MgCu4P2, (001) film, about 9 Å thick (on the ordered crystal's own axes), with Cd for the outermost Mg by GGA-PBEsol → computed band gap 0.00 eV
NbPt2 (Immm), (110) surface, 9.1 Å film by HISS → computed band gap 0.00 eV
Ag3Mg, thin film exposing the (0001) face, ~7 Å thick, outermost Ag replaced by Zn by HISS → computed band gap 0.00 eV
Ag4Bi3SbO4S4 (I4mm) by HSE06+D3 → computed band gap 1.25 eV
Zn2CdS2Se (11-20) surface (R3m, No. 160), 9.8 Å thin film by GGA-PBEsol → computed band gap 1.76 eV
RaCd2Sb2 (P-3m1), (10-11) surface, 11.1 Å film by r2SCAN+SOC → computed band gap 0.65 eV
BiGa (P2/m, No. 10) by HSE → computed band gap 0.00 eV
GaZnZr4 (1 0 1) surface (P4/mcc, No. 124), 4.1 Å thin film by r2SCAN+SOC → computed band gap 0.00 eV